Calculated properties

According to ωB97X-D3(BJ), gaseous AsOBr3⁺ (doublet, cation of: tribromooxoarsenic) has a zero-point energy of 0.154 eV, a lowest harmonic wavenumber of 81 cm-1 and a highest harmonic wavenumber of 751 cm-1.

At the ωB97X-D3(BJ) level, gaseous GaCl2(AsH3)⁻ (singlet, anion of: (arsine)dichlorogallium) shows a zero-point energy of 0.690 eV, a lowest harmonic wavenumber of 46 cm-1 and a highest harmonic wavenumber of 2326 cm-1.

At the ωB97X-D3(BJ) level, gaseous InMe2(dmp)⁺ (doublet, cation of: (3-dimethylaminopropyl)dimethylindium (DADI)) shows a zero-point energy of 6.533 eV.

At the ωB97X-D3(BJ) level, gaseous CCl4 (name: carbon tetrachloride) shows a zero-point energy of 0.273 eV, a lowest harmonic wavenumber of 223 cm-1 and a highest harmonic wavenumber of 835 cm-1.

According to ωB97X-D3(BJ), gaseous Hf(CF3)(OMe)3⁺ (doublet, rearranged, cation of: trimethoxo(trifluoromethyl)hafnium) has a zero-point energy of 3.666 eV.

At the ωB97X-D3(BJ) level, gaseous AsH(iPr)⁺ (singlet, rearranged, cation of: hydrido(isopropyl)arsenic) shows a zero-point energy of 2.754 eV.

According to ωB97X-D3(BJ), gaseous TiCl3(NEt2)⁻ (doublet, anion of: trichloro(diethylamido)titanium) has a zero-point energy of 3.874 eV.

At the ωB97X-D3(BJ) level, gaseous As2H4 (name: diarsane) shows a zero-point energy of 0.874 eV, a lowest harmonic wavenumber of 69 cm-1 and a highest harmonic wavenumber of 2262 cm-1.

At the ωB97X-D3(BJ) level, gaseous BiOF (name: fluorooxobismuth) shows a zero-point energy of 0.102 eV.

According to ωB97X-D3(BJ), gaseous Ir(EtCp)⁻ (quartet, anion of: (ethylcyclopentadienyl)iridium) has a zero-point energy of 3.776 eV.

At the ωB97X-D3(BJ) level, gaseous BF2(OH2) (name: aquadifluoroboron) shows a zero-point energy of 0.890 eV, a lowest harmonic wavenumber of 28 cm-1 and a highest harmonic wavenumber of 3881 cm-1.

At the ωB97X-D3(BJ) level, gaseous AlH2(AsH3)⁺ (singlet, cation of: (arsine)dihydridoaluminium) shows a zero-point energy of 1.050 eV, a lowest harmonic wavenumber of 21 cm-1 and a highest harmonic wavenumber of 2394 cm-1.